Calculated properties

transition-state theory on optB88-vdW//r2SCAN+rVV10 gives bis(tert-butylimido)bis(dimethylamido)molybdenum adsorbed on a full inhibitor layer of bis(dimethylamino)dimethylsilane (bound by SiMe2(NMe2)2 + H* → SiC4H12N* + C2H7N; 1.8 per nm²), less one molecule per cell, on amorphous Al2O3 surface with an OH density of 7.2 nm⁻² (in-plane cell area 1.11 nm²) (remark: not checked against measurements; crowded by its periodic images; it binds more strongly between the inhibitors; one patch of a glass that a learned potential made; rates may be too high at low temperature; the slab has a lower form; with estimated vibrations) an activation energy of non-dissociative desorption at 250 °C (Arrhenius) of 1.51 eV, a lg(k_des/s⁻¹), molecular desorption, T = 150 °C of 1.7, a lg(k_des/s⁻¹), molecular desorption, T = 250 °C of 5.1 and a lg(k_des/s⁻¹), molecular desorption, T = 350 °C of 7.5.